With PBE, we obtain for α-Ti (P = 12 GPa) (remark: doubtful) a mean Fermi velocity ⟨vF⟩ of 2.755 10⁵ m/s.

Calculations on LaPb3 [Pm-3m] (at 4 GPa) with PBEsol (remark: doubtful) yield a mean Fermi velocity ⟨vF⟩ of 5.492 10⁵ m/s.

With r2SCAN, we obtain for AuCu3-type LaPd3 (-1.2% (001) biaxial strain) a mean Fermi velocity ⟨vF⟩ of 7.859 10⁵ m/s, an intraband plasma frequency ωp (isotropic average) of 4.635 eV, a Drude ħω_p (ab-plane component) of 4.615 eV, a c-axis Drude plasma frequency of 4.675 eV, a directionally averaged resistivity–mean free path product of 18.84 10⁻¹⁶ Ω m² and an ab-plane ρ × λ of 19.01 10⁻¹⁶ Ω m².

Calculations on Ba [Im-3m] (at 4.5 GPa) with PBEsol yield a mean Fermi velocity ⟨vF⟩ of 4.678 10⁵ m/s, an intraband plasma frequency ωp (isotropic average) of 4.253 eV and a directionally averaged resistivity–mean free path product of 14.79 10⁻¹⁶ Ω m².

Calculations on hcp Y with PBE yield a mean Fermi velocity ⟨vF⟩ of 2.695 10⁵ m/s.

Calculations on L12 Ni3Si (ε = -2.4% along [110], all other strain components zero) with PBEsol yield a mean Fermi velocity ⟨vF⟩ of 1.723 10⁵ m/s, an intraband plasma frequency ωp (isotropic average) of 1.879 eV, a directionally averaged resistivity–mean free path product of 24.16 10⁻¹⁶ Ω m², a strain energy per atom of 8.441 meV atom⁻¹ and a longitudinal stress in uniaxial tension (+) or compression (−) of -11.38 GPa.

With PBEsol, we obtain for NiAs-type NiTe (remark: doubtful) a mean Fermi velocity ⟨vF⟩ of 4.827 10⁵ m/s.

With PBEsol, we obtain for SiPt [#51] (remark: doubtful) a mean Fermi velocity ⟨vF⟩ of 6.479 10⁵ m/s.

With PBEsol, we obtain for 3C-Ag (P = 3 GPa) a mean Fermi velocity ⟨vF⟩ of 14.23 10⁵ m/s, an intraband plasma frequency ωp (isotropic average) of 9.305 eV and a directionally averaged resistivity–mean free path product of 8.220 10⁻¹⁶ Ω m². In experiments on Ag (Fm-3m) at ambient pressure, the plasma energy is 9 eV.

With r2SCAN, we obtain for CuPd [Pm-3m] (on the lattice of BePd) a mean Fermi velocity ⟨vF⟩ of 4.539 10⁵ m/s, an intraband plasma frequency ωp (isotropic average) of 6.976 eV and a directionally averaged resistivity–mean free path product of 7.704 10⁻¹⁶ Ω m².

Calculations on MgAl [#227] (fixed LiAl cell) with r2SCAN (remark: doubtful) yield a mean Fermi velocity ⟨vF⟩ of 10.80 10⁵ m/s.

With optB86b-vdW, we obtain for B2 WMo [Pm-3m] (remark: doubtful) a mean Fermi velocity ⟨vF⟩ of 5.876 10⁵ m/s.

Calculations on breithauptite (NiSb) [P63/mmc] with WC (remark: doubtful) yield a mean Fermi velocity ⟨vF⟩ of 6.102 10⁵ m/s.

With LAK, we obtain for hexagonal close-packed Mg (P = 0.5 GPa) a mean Fermi velocity ⟨vF⟩ of 10.49 10⁵ m/s.

Calculations on IrSn2 [#225] with PBE (remark: doubtful) yield a mean Fermi velocity ⟨vF⟩ of 7.284 10⁵ m/s.

With PBEsol, we obtain for Ta2WRu [P4/mmm] (remark: doubtful) a mean Fermi velocity ⟨vF⟩ of 3.567 10⁵ m/s.

Calculations on TiWCN [#123] with PW91 (remark: doubtful) yield a mean Fermi velocity ⟨vF⟩ of 6.859 10⁵ m/s.

With r2SCAN, we obtain for Au2BiSn [#187] (remark: doubtful) a mean Fermi velocity ⟨vF⟩ of 8.082 10⁵ m/s.

With r2SCAN, we obtain for WSi [Pm-3m] (remark: doubtful) a mean Fermi velocity ⟨vF⟩ of 4.685 10⁵ m/s.

With r2SCAN, we obtain for L12 ScAl3 (remark: doubtful) a mean Fermi velocity ⟨vF⟩ of 8.240 10⁵ m/s.

With PBE, we obtain for NiMo [#221] (fixed WMo cell) (remark: doubtful) a mean Fermi velocity ⟨vF⟩ of 2.647 10⁵ m/s.

Calculations on TiAl3 [#123] (fixed CoAl3 cell) with rSCAN (remark: doubtful) yield a mean Fermi velocity ⟨vF⟩ of 4.060 10⁵ m/s.

With PBEsol, we obtain for SnS [P42/mmc] (on the lattice of PtS) (remark: doubtful) a mean Fermi velocity ⟨vF⟩ of 5.617 10⁵ m/s.

With LDA, we obtain for NbC [#194] (remark: doubtful) a mean Fermi velocity ⟨vF⟩ of 4.297 10⁵ m/s.